Simulation summary

| Crystal | Space group | Case | Functional | Remark | Result |
|---|---|---|---|---|---|
| reaction GaCl2I⁺(g) → GaCl2(g) + I⁺(g) | - | - | ωB97M-V//ωB97X-D3(BJ) | not checked against measurements | dissociation energy at 0 K 3.34 eV |
| a-Al2O3 functionalized with OH at 7.2 groups/nm² | - | surface Al atom (bonded to 4 O, and to Cl of the adsorbate; 1.5 Å below the adsorbate-free surface's top heavy atom) beside reacted SiHCl3 (split into Cl2H2OSi (with OH from the slab, with no bond to the surface) and Cl (on Al)), surface coverage 0.90 nm⁻² | r2SCAN on r2SCAN+rVV10 geometries | one small patch, and a learned potential made the glass; the surface is metastable, as it has a lower form; other products may be lower | ground-state QTAIM charge of Al 2.48 e; Bader charge of Al with the core hole (hole charge included) 2.87 e |
| 15.8 O/nm² at the interface of two hcp Ru(0001) crystals | - | layers listed bottom to top, close-packed directions aligned | PBEsol + Landauer transport | the same calculation in r2SCAN missed its lab check on sharp joins of pure metals; an idealized interface | specific resistance 0.644 fΩ m²; average reflection probability R 52.1 %; Landauer–Büttiker conductance per unit area 0.8090 ×10¹⁵ S/m² |
| anatase-phase TiO2/SiO2 superlattice with (001) interfaces | - | 3 and 1 cation planes in turn, stress-free, space group C2, the ideal anatase cell's axes a ≤ b | GGA-PBEsol | not checked against measurements | lattice constant a 3.625 Å; length of lattice vector b 3.625 Å; unit cell parameter c 9.673 Å; cell volume per formula unit 31.70 Å³; largest absolute difference between a cell angle and 90° 2.7 ° |
| wurtzite Al0.75Sc0.25N with Be on 6.25% of the cation sites and compensating vacancies on 2.08% of the N sites | - | stress-free, one quasi-random Al33Sc12Be3N47 cell | HSE06 | this method missed its lab check | theoretical band gap (counting any defect levels) 3.53 eV |
| zincblende GaAs | - | As self-interstitial, charge +1, atom: Ga with 4 As at 2.45 to 2.51 Å, 4.2 Å from the defect | PBEsol ΔSCF on r2SCAN geometries | such values missed their lab check, which had only other elements; one k-point can split like atoms by about 0.3 eV | Ga 2p core-level binding energy shift from the defect-free crystal 0.27 eV |
| an adlayer of NO on Al-terminated RuAl(100) | - | 1.07 nm² cell | RPBE//rev-vdW-DF2 | not checked against measurements | adsorption energy per adsorbate averaged over the adlayer, 0.9 per square nanometre, negative if bound -2.51 eV; adsorption energy per adsorbate averaged over the adlayer, 1.9 per square nanometre, negative if bound -2.53 eV |
| amorphous indium gallium zinc oxide with an atomic ratio of In:Ga:Zn = 1:1:2 | - | Zn atom (with a share of the trapped electrons; neighbours O at 1.91, 1.95 and 2.02 Å; nearest metal In at 2.60 Å; 2.06 Å from the defect) at an O vacancy holding one H (charge -1; as H on metal; the missing O was bonded to 2 Ga and 1 Zn; nearest metals In at 1.8 Å, Zn at 2.1 Å, Ga at 2.7 Å, In at 3.0 Å and Ga at 3.1 Å) | r²SCAN | not checked against measurements; a learned potential made the glass; it may ionize in a larger cell; metals trap two of the electrons, and in HSE06 such forms are almost never as stable as charge +1; without the cell's charged background, about 0.2 eV higher per unit of positive charge; with the core hole its sign may differ | Zn 1s binding energy shift without final-state effects, relative to the Zn average in the defect-free film 0.23 eV; initial-state contribution to the Zn 1s binding energy shift, referenced to the same atom with no defect present 0.43 eV |
| Ga-Nb co-doped m-HfO2 (P21/c), 12.5 cat% Ga and 12.5 cat% Nb | - | stress-free, Hf24Ga4Nb4O64 SQS supercell, one configuration | r²SCAN | not checked against measurements | energy referenced to the polar Pca21 structure -58.2 meV per formula unit |
| Fe in place of Ti paired with a vacancy of O at the head-to-tail 90° domain wall on (101) in tetragonal PbTiO3 | - | charge +1, defect at (0.5, 0.5, 0.5) and (0.5, 0, 0.5) of the non-polar parent's cell, one defect per 89 Å² of wall | r2SCAN+rVV10 | not checked against measurements; the periodic cell distorts the wall's potential step; uncorrected for its images' field, which can attract the wall | defect–domain-wall binding energy (positive = attractive) 0.261 eV; absolute energy difference between the two domains 0.002 eV |
| HfO2/SiO2/Si(110) | - | O atom (bonded to 3 Hf at 1.98 to 2.15 Å; 4.3 Å into the amorphous HfO2 from the SiO2/HfO2 interface nearest the channel's upper face) in a stack | HSE06 ΔSCF | atoms' shifts narrowly missed their lab check; one small model of the interface; includes this model's interface dipole | ΔBE(O 1s) vs. the interior mean of the a-SiO2 on the channel's top surface -2.17 eV |
| AuCu3-type Tl3Y | Pm-3m | - | RPBE + Boltzmann transport with electron-phonon scattering | the same calculation in r2SCAN missed its lab check on Hall coefficients for a constant mean free path | ordinary RH (295 K, B → 0) -2.66 ×10⁻¹⁰ m³/C; phonon-limited Hall mobility μH at 295 K 12 cm²/(V s) |
| otherwise H-terminated Ge(110) | - | reaction Si2H6(g) → SiH3* + SiH3* (dissociative adsorption) at two bonded surface atoms (bare Ge and bare Ge), 1.36 nm² simulation cell | r2SCAN+rVV10 | - | distance between Si and Ge at the transition state, the shorter of two bonds the reaction forms 2.57 Å; TS bond distance Si-Ge, longer of the two bonds formed in the reaction 2.60 Å; TS bond length of the Si–Si bond that is cleaved 2.54 Å; lower bound on the TS imaginary frequency 179 1/cm |
| Ti(CH3CH(CH3)O)(CH3C(CH3)O) adsorbed on Si-terminated C54-TiSi2(111) | - | - | RPBE//rev-vdW-DF2 | the same calculation in rev-vdW-DF2 missed its lab check | E_form using solid Ti and CH4, H2O and H2 gases as references 3.61 eV |
| the aqueous equilibrium [VF5(H2O)]²⁻ + F⁻ ⇌ [VF6]³⁻ + H2O | - | - | LC-ωPBE-D3(BJ)/SMD//B3LYP-D4 with no outer waters | the same calculation in ωB97M-V/SMD missed its lab check; the method's mean absolute error on like measurements is 8.8 log units | log stability constant (log₁₀ K) at 25 °C 5.2 |
| amorphous SiO2 with 4.1 OH per 100 Å² of surface | - | reaction O-H* + MoOCl4 → O-MoOCl3* + HCl at a full inhibitor layer of ethanol (bound by EtOH + OH* → C2H5O* + H2O; 3.4 per nm²), 1.45 nm² periodic slab, gas held at 10 Pa | transition-state theory on HSE06-D3(BJ)//r2SCAN+rVV10 | not checked against measurements; one patch of a glass that a learned potential made; the slab has a lower form; with estimated vibrations | log10 of the site-normalized net reaction rate in s⁻¹ at 250 °C, with competing channels neglected -13.0; log10 of the site-normalized net reaction rate in s⁻¹ at 400 °C, with competing channels neglected -10.4; log10 of the site-normalized net reaction rate in s⁻¹ at 550 °C, with competing channels neglected -8.6 |